Simulation summary

r2SCAN gives a complex of oxygen replacing carbon and aluminum replacing silicon (OC–AlSi) in 4H-SiC (P6$_3$mc) (energetically preferred configuration in each charge state) (remark: not checked against measurements) a transition level above valence band (+1/0) of 2.10 eV, a pressure coefficient of the transition level's height above the valence band (+1/0) of 20 meV/GPa and a pressure coefficient of the transition level's depth below the conduction band (+1/0) of -18 meV/GPa. HISS gives F on O's site next to a vacancy of O in alpha-Al2O3 (R-3c) (net spin 0 μB at charge -1 and 1 μB at charge -2) (remark: the same atoms are lower as another defect; this method missed its lab check) a transition level above valence band (-1/-2) of 8.69 eV and a transition level below conduction band (-1/-2) of 0.76 eV. HSE06 predicts that Sc on Hf's site next to a vacancy of O in monoclinic HfO2 (P21/c) (on the O site with 4 Hf neighbours at a mean 2.20 Å, net spin 1 μB at charge 0 and 0 μB at charge -1, in a metastable form at charge 0) has a transition level above valence band (0/-1) of 4.00 eV and a transition level below conduction band (0/-1) of 1.72 eV. DD-r2SCAN predicts that a complex of interstitial lithium and sulfur replacing oxygen (Li$_{i}$–S$_{O}$) in quartz (SiO$_2$) (P3$_2$21) (N↑ − N↓ equivalent to 0 μB at q = +1 and 1 μB at q = 0) (remark: one charge is never the lowest (negative U); the pair isn't bound at some charges) has a transition level above valence band (+1/0) of 8.54 eV and a transition level below conduction band (+1/0) of 2.04 eV. DD-RSH-CAM gives lanthanum replacing zirconium (LaZr) in monoclinic ZrO$_2$ (P2$_1$/c) (remark: less sure for a partly filled d or f shell; this method missed its lab check) a transition level above valence band (+1/-1) of 1.73 eV. DD-r2SCAN gives a complex of zirconium replacing aluminum and boron replacing aluminum (ZrAl–BAl) in AlN (energetically preferred configuration in each charge state) (remark: its two charges lie on unlike sites or axes; not checked against measurements) a transition level above valence band (0/-1) of 5.51 eV, a pressure coefficient of the transition level's height above the valence band (0/-1) of 35 meV/GPa and a pressure coefficient of the transition level's depth below the conduction band (0/-1) of 8 meV/GPa.